First-principles data

## CsLiPbSe2, thin film exposing the (001) face, about 10 Å thick, orientation given in the ordered crystal's axes, with rubidium in place of the outermost cesium
DFT (PBEsol) results
VBM depth below vacuum: 3.94 eV

## (11-20) rhombohedral YSiO surface [R-3m], 3.8 Å thick layer
EV93 results
VBM depth below vacuum: 3.25 eV

## (001) pyrite-type FeTe2 surface [Pa-3], 12.4 Å thick layer
DFT (PBEsol) results
VBM depth below vacuum: 4.64 eV

## HgGeS [P3m1], (11-20) surface, 10.7 Å film
DFT (PBEsol) results
VBM depth below vacuum: 5.28 eV

## NaCrF6 [Fm-3m], (001) surface, 4.1 Å film
DFT (r2SCAN) results
VBM depth below vacuum: 8.06 eV

## (11-20) trigonal Ca3STe2 surface [P-3m1], 6.4 Å thick layer
DFT (r2SCAN) results
VBM depth below vacuum: 4.20 eV

## BaSrSi [Pnma], (100) surface, 4.2 Å film
DFT (PBEsol) results
VBM depth below vacuum: 2.26 eV

## (010) monoclinic Cu2SiSe3 surface [Cc], 17.4 Å thick layer
TASK results
VBM depth below vacuum: 5.12 eV